ScB5As6 [No. 38]
functional: rev-vdW-DF2
heat of formation: 0.5 eV atom⁻¹